The (110) surface of CaLa4Mg5 [P4/mmm] (film 11.1 angstroms in thickness) was studied in DFT (PBEsol), where its surface energy per unit area equals 0.8 J m⁻².
Within MACE-MPA-0 (machine-learned potential), Cd5S2Se4Zn [P31m] is found to have a formation enthalpy of -0.7 eV atom⁻¹.
Within vdW-DF3-opt1, the (100) surface of AuBaMg2Pt [I4mm] (film 8.7 angstroms in thickness) is found to have an average DOS within approximately ±0.2 eV of the Fermi level of 0.430 states/eV per atom.
In experiments on Ba2SiS4 (orthorhombic, Pnma), the density is 3.93 g/cm³ (X-ray density). Within HSE06 hybrid DFT, Ba2SiS4 [P21/m] is found to have a mass per unit volume of 3.735 g/cm^3, an avg. NN distance r_NN of 2.409 angstrom, an a of 6.701 angstrom, a lattice parameter b of 6.756 angstrom, a c-axis length of 8.916 angstrom and a β (conventional cell) of 108.3 degrees.
Within optB88-vdW, a neutral missing calcium atom (v_Ca) (next to 12 Al, 3 Ca and 1 Y) in Al8Ca3Y [P3m1] (36-atom supercell, elemental reference states) (remark: doubtful: it includes the strain energy of another functional's geometry) is found to have a defect formation enthalpy ΔH_f of 1.9 eV.
Within DFT-LDA, lead substituting for tungsten (Pb_W) in WB (tungsten monoboride) [C2/c] (substituted fraction x = 1/14) (remark: doubtful: it includes the strain energy of another functional's geometry) is found to have a substitutional energy of 7.3 eV.
Within r2SCAN meta-GGA, InGaAl3P5 [Imm2] is found to have a directional harmonic mean hole mass ⟨1/m_h*⟩⁻¹ of 0.321 m0.
Within r2SCAN meta-GGA, the (11-20) surface of CoO6SeSr [P312] (film 7.3 angstroms in thickness) is found to have an avg. NN distance r_NN of 1.814 angstrom, a separation of the film's two opposite outermost atomic planes of 6.912 angstrom and a minimum interatomic distance of 1.637 angstrom.